compound  symmetry  case  functional  remark  result
HfTiTaPd  P4mm  (110) surface, 9.1 Å film  LDA  doubtful: it includes the strain energy of another functional's geometry  surface energy σ 2.43 J/m²
InCaCsBr$_6$  P312, no. 149  K on the Cs site (K$_\text{Cs}$), 1 in 6  SG4  -  calculated largest E$_g$ near the Fermi energy 2.929 eV; calculated energy separation between the highest filled and lowest empty states 2.929 eV
MgGa2  P63/mmc  -  optB88-vdW  -  DOS within ~0.2 eV of E$_F$ 0.265 states/eV per atom
Al$_2$Co$_3$WTi$_2$Ge  Pm, no. 6  -  HSE06  doubtful: it includes the strain energy of another functional's geometry  formation energy from the elements -0.09 eV/atom
VTaSi(001) slab  Pnma, no. 62  3.9 Å film  HSE12s  doubtful: it includes the strain energy of another functional's geometry  surface energy σ 3.18 J/m²
Sr2Cu2CoO2S2  I4/mmm  (100) surface, 7.6 Å film  r2SCAN  -  work function Φ 3.76 eV
hexagonal LaH3O3  P63/m  (0001) surface, 9.5 Å film  HISS  -  electron affinity (EA) 0.87 eV
B8P2As2BiSb3  Pm  -  HSE06  -  mean bond length at the Sb site for 4-fold coordination 2.213 Å; mean bond length at the Bi site for 4-fold coordination 2.268 Å
W3MoCr2  P4/mmm  (101) surface, 8.7 Å film  r2SCAN  -  mean distance to the closest neighbouring atom 2.540 Å; slab thickness d between the centres of the outermost atoms 7.335 Å; smallest interatomic separation 2.465 Å
Cu$_4$Pd$_8$La  C2/m, no. 12  neutral native Pd interstitial (Pd$_\text{i}$), 26-atom cell  r2SCAN  -  DOS within ~0.4 eV of E$_F$ 0.594 states/eV per atom
InGa2Te2Se  Cm  sheet, 1 layer  TASK  -  m$_h$* (harmonic average over directions) 0.504 mₑ
MoSTe  -  W on the Mo site (W$_\text{Mo}$) (8-fold site) in a sheet, 1 in 12  HSE06  -  VBM depth below vacuum 5.54 eV
Sr$_4$Se$_3$Te  I4/mmm, no. 139  -  LDA  -  calculated bandgap 1.91 eV
Ga$_3$PdSc$_4$  P4/mmm, no. 123  neutral Sc-on-Ga antisite (Sc$_\text{Ga}$) (site 2 of 2), 32-atom cell, from the pure elements  TM  doubtful: it includes the strain energy of another functional's geometry  ΔE$_f$ 1.73 eV
RhSbS3  -  Ir substituting for Rh in a sheet, 1 in 8  HSE06  -  electron affinity (EA) 4.45 eV
CuNb$_2$(101) slab  I4/mcm, no. 140  13.3 Å film  HSE06  -  calculated bandgap 0.00 eV
fluorite-type Sn$_2$Pt  Fm$\bar{3}$m, no. 225  Au on the Sn site (Au$_\text{Sn}$), 1 in 16  PBEsol  doubtful  ΔE$_{sub}$ 0.47 eV
TlAgI$_2$(100) slab  I4/mcm, no. 140  8.2 Å film  r2SCAN+SOC  doubtful: it includes the strain energy of another functional's geometry  surface energy σ 0.14 J/m²
CdZn4S4Se  I-4m2  -  Stillinger-Weber (force field)  without LO-TO splitting  highest optical phonon frequency at Γ 458 cm^-1
RhLaMgSi$_2$  I$\bar{4}$m2, no. 119  -  PET-OMat-S (machine-learned potential)  -  formation energy from the elements -0.74 eV/atom
Zr2Se3Te  C2/m  sheet, 1 layer  MS-B86bl  -  electron affinity (EA) 4.87 eV
NiRuHfSi$_2$  I$\bar{4}$m2, no. 119  neutral Ni-on-Hf antisite (Ni$_\text{Hf}$), 25-atom cell  PBEsol  -  DOS within ~0.4 eV of E$_F$ 0.469 states/eV per atom
Zn$_2$AgSr$_3$Ba$_3$  P31m, no. 157  neutral B at an interstitial site (B$_\text{i}$), 27-atom cell, from the pure elements  r2SCAN  -  ΔE$_f$ 0.90 eV
AlAu$_2$(110) slab  Fm$\bar{3}$m, no. 225  12.7 Å film  r2SCAN+SOC  -  work function Φ 4.80 eV